{"formula": "orthorhombic Sr2CaSe3", "sg": "Cmcm", "xc": "r2SCAN0", "remark": "doubtful: it includes the strain energy of another functional's geometry", "ΔE_mix vs. P63/mmc CaSe and P63/mmc SrSe [meV/atom]": 10.69}